DFT results

We ran r²SCAN+U on Hf2MoO6 (hafnium molybdenum oxide) (P-1, #2) and found that its mean atomic volume is 11.2 A^3/atom.